{"compound": "lithium triniobate", "space_group": "Cmcm, orthorhombic", "method": "r2SCAN meta-GGA", "formation energy [eV/atom]": -2.83}
{"compound": "Mo3OsBe8", "space_group": "P3m1, trigonal", "method": "r2SCAN meta-GGA", "colour CIELAB (L*)": 80, "colour CIELAB (a*)": 3, "colour CIELAB (b*)": -1, "colour CIELAB (C*)": 3}
{"compound": "Y4InSnN", "space_group": "Cmcm, orthorhombic", "method": "r2SCAN meta-GGA", "reflectance (450 nm) [%]": 38, "reflectance (550 nm) [%]": 40, "reflectance (633 nm) [%]": 50, "reflectance (650 nm) [%]": 51}
{"compound": "Ti5Sn", "space_group": "Cmmm", "method": "r2SCAN meta-GGA", "calculated band gap with spin-orbit coupling [eV]": 0.00}
{"compound": "AgPuF6", "space_group": "R-3, rhombohedral", "method": "r2SCAN+U", "site moments (Ag) [μB]": -0.12, "site moments (Pu) [μB]": 2.83}
{"compound": "silicon pyrophosphate", "space_group": "P21/c, monoclinic", "method": "r2SCAN meta-GGA", "hole mass (along b) [m_e]": 1.3, "hole mass (at 10° from [10−1]) [m_e]": 3.1, "hole mass (at 12° from [101]) [m_e]": 9.5}
{"compound": "ThGeTe", "space_group": "I4/mmm, tetragonal", "method": "r2SCAN+rVV10", "unscreened plasma energy of free electrons [eV]": 3.37, "least unscreened plasma energy over polarisations [eV]": 1.68, "lowest plasmon [eV]": 1.22, "width of clear window above plasmon [eV]": 0.00, "sunlight absorbed by an opaque piece [%]": 55, "daylight through a 10 nm film [%]": 35}
{"compound": "RbEu4F10", "space_group": "I4/mmm, tetragonal", "method": "r2SCAN meta-GGA", "formation energy [eV/atom]": -4.02}
{"compound": "phosgenite (lead chlorocarbonate)", "method": "r2SCAN meta-GGA", "electron effective mass [m_e]": 0.57}
{"compound": "Sb2OF8", "space_group": "P2/c", "method": "r2SCAN+rVV10 shifted to the HSE06 gap", "refractive index at long wavelengths": 1.54, "electronic permittivity": 2.38, "refractive index at 589 nm": 1.56, "birefringence at long wavelengths": 0.043, "birefringence at 589 nm": 0.048, "Abbe number": 48}
{"compound": "K8CaTe6", "space_group": "I-42m, tetragonal", "method": "r2SCAN+rVV10", "interband ε2 (0.5 eV)": 1.2, "interband ε2 (0.75 eV)": 0.40, "interband ε2 (1 eV)": 0.13, "interband ε2 (1.25 eV)": 0.05, "interband ε2 (1.5 eV)": 0.03, "interband ε2 (2 eV)": 0.02}
{"compound": "Ba2CuN2", "space_group": "I4/mmm, tetragonal", "method": "r2SCAN meta-GGA", "wavelength (dip in reflectance) [nm]": 630, "reflectance (dip in reflectance) [%]": 15}
{"compound": "HfTa3Fe8", "space_group": "R3m, rhombohedral", "method": "r2SCAN meta-GGA", "mean Bader basin volume (Hf) [Å³]": 13.3, "mean Bader basin volume (Ta) [Å³]": 15.7, "mean Bader basin volume (Fe) [Å³]": 13.0}
{"compound": "ZrNiIrSn", "space_group": "F-43m", "method": "r2SCAN meta-GGA", "electrons per atom (filled shells, Sn 5s)": 1.3, "band centre from the Fermi level (filled shells, Sn 5s) [eV]": -8.99, "electrons per atom (filled shells, Sn 5p)": 3.0, "band centre from the Fermi level (filled shells, Sn 5p) [eV]": -4.33}
{"compound": "NiAu", "space_group": "P4/nmm, tetragonal", "method": "r2SCAN meta-GGA", "nearest neighbours (Ni–Ni) [Å]": 2.39, "nearest neighbours (Ni–Au) [Å]": 2.68}
{"compound": "Ba2CaOsN4", "space_group": "Pmmn, orthorhombic", "method": "r2SCAN meta-GGA", "volume [Å³/atom]": 19.0}